First-principles data

IrGa2 (space group P-62m), (10-10) facet, 6.1 Å thick film | HISS (remark: doubtful) | mean density of states in a window of roughly ±0.2 eV centred on E_F 0.416 states/eV per atom